We ran r2SCAN+rVV10 on a free-standing (101) slab of tetragonal (P42/nmc) ZrO2 with 6 cation layers (indexed on a 3.6 × 3.6 × 5.2 Å cell, bare, doped with 1 Ti for Zr per 45 Å² cell, dopants in the middle layers) (remark: not checked against measurements) and found that its mean effective coordination number of Ti is 4.1, its mean bond length of Ti is 1.893 Å, its mean Bader charge of Ti is 2.31 e and its mean change in the bond vectors far from the dopants is 0.07 Å.
When a silicon interstitial defect (Si(i)) in bromellite (BeO) (each chemical potential set to the energy per atom of the pure element) is calculated with hybrid DFT (HSE06) (remark: a lower state may be missing; not converged with the cell's size; not checked against measurements), the formation energy with Fermi level at valence band top (charge -4) is 41.28 eV.
When the etch step *RhBr2 + *Br → RhBr3(g) (the Rh is an adatom, and takes Br from the terrace) on Rh(111) with 4.0×10¹⁴ Br/cm² on its terrace (in-plane supercell area: 0.99 nm2) is calculated with RPBE//r2SCAN+rVV10 (remark: not checked against measurements; its electronic state is in doubt; r2SCAN+rVV10's magnetism here may be an artefact; the open-shell product is less sure), the reaction energy (to the separated products) is 2.71 eV and the desorption energy of the gaseous product (from its lowest adsorbed form found) is 2.89 eV.
When an antiparallel bilayer of H-MoTe2 in AbA BaB stacking (sites lettered from the bottom, anions in capitals) is calculated with optB86b-vdW (remark: not checked against measurements), the interlayer shear mode of rigid layers is 18.0 cm-1 and the interlayer breathing mode of rigid layers is 26.3 cm-1.
When gaseous LaCl2I⁻ (doublet, anion of: dichloroiodolanthanum) is calculated with ωB97X-D3(BJ), the Hirshfeld charge on the La atom is 0.26 e, the Hirshfeld charge on each Cl atom is -0.42 e, the Hirshfeld charge on the I atom is -0.41 e, the Hirshfeld spin population on the La atom is 0.94, the Hirshfeld spin population on each Cl atom is 0.02 and the Hirshfeld spin population on the I atom is 0.03.
We ran scalar-relativistic r2SCAN on a neutral Se atom interacting with a neutral Ta atom in vacuum (classical trajectories on the repulsive branch of the lowest potential curve found, Se impinging on stationary Ta, laboratory impact energy) (remark: not checked against measurements) and found that its nuclear stopping cross section (at 144 eV) is 290 eV Å², its nuclear stopping cross section (at 431 eV) is 556 eV Å², its nuclear stopping cross section (at 1436 eV) is 1040 eV Å² and its nuclear stopping cross section (at 4309 eV) is 1750 eV Å².
When the reaction MoCl5 → MoCl4* + Cl* at a full inhibitor layer of butanethiol (bound by BuSH + OH* → C4H9S* + H2O; 5.7 per nm²) on OH-covered wurtzite CoO(0001) (5.7 bridging OH/nm²) as a model for the native oxide on Co (1.40 nm² periodic slab model) is calculated with HSE06-D3(BJ)//r2SCAN+rVV10 (remark: not checked against measurements; a surface atom is drawn up, over an unknown barrier; its electronic state is in doubt; other bonds change too), the reaction energy (from the separated reactants to the adsorbed products) is -0.52 eV.
When C on Si's site next to Mg on Si's site in α-quartz SiO2 (space group P3221) (charge -2, atom: C with 4 O at 1.28 to 1.46 Å, part of the defect) is calculated with PBEsol ΔSCF on r2SCAN geometries (remark: such values missed their lab check), the core-level C 1s binding-energy shift (relative to C on Si's site at charge 0) is -2.84 eV.
We ran DFT (r2SCAN) on InP (F-43m) with Se on 1.56% of the P sites (3.1×10²⁰ cm⁻³) (periodic array of neutral dopants, at the undoped r2SCAN+rVV10 lattice, no spin-orbit coupling) (remark: not checked against measurements) and found that its dopant scattering potential for electrons (rms matrix element times cell volume, between states 0.93 Å⁻¹ apart and 0.88 eV from the band edge) is 84 eV Å³.
We ran a collision-limit estimate on PBE0-D3(BJ) on the gas-phase reaction CoCl2(OMe2) → CoCl2 + Me2O (remark: not checked against measurements) and found that its log10 of an upper bound on the high-pressure rate constant in s⁻¹ (200 °C) is 8.1, its log10 of an upper bound on the high-pressure rate constant in s⁻¹ (300 °C) is 9.6 and its log10 of an upper bound on the high-pressure rate constant in s⁻¹ (400 °C) is 10.6.
We ran LC-ωPBE-D3(BJ)/SMD//B3LYP-D4 with no outer waters on the aqueous conversion of [VO2(C3H2O4)(H2O)]⁻ (distorted trigonal bipyramidal, singlet, ligand bound by 2 carboxyl O) to [VO2(C3H2O4)(H2O)2]⁻ (octahedral, singlet, ligand bound by 2 carboxyl O) (balanced by liquid water; ligand, in any protonation state: malonate) (remark: not checked against measurements) and found that its standard Gibbs energy change at 25 °C is 21.9 kJ/mol.
When the gas-phase dissociative electron attachment e⁻ + nPrCOOH → CH3CH2CH2CO2⁻ + H (parent molecule: butyric acid) is calculated with r2SCAN-D4//ωB97X-D3(BJ) (remark: not checked against measurements), the thermochemical threshold energy at 0 K is 1.30 eV.